Compound & System & Functional & Remark & Energy of the reaction's starting structure, taking the isolated uncharged passivated site plus HCl in vacuum as zero [eV] & ΔE of the final state (reference: passivated site alone at q = 0 and free HCl) [eV] \\
\hline
a Ga dangling bond (backed by three N) near the interface of SiO2 on the polar faces of GaN & 0.7 Å into the GaN from interface 1, the Ga face, (0001), of GaN against SiO2, total charge 0, reaction: among the atoms of Ga-H + HCl, a step that breaks Ga-H and O-H and forms Ga-Cl and H-H & DFT-r2SCAN & one path at one site in one model; not checked against measurements & -0.43 & -0.57 \\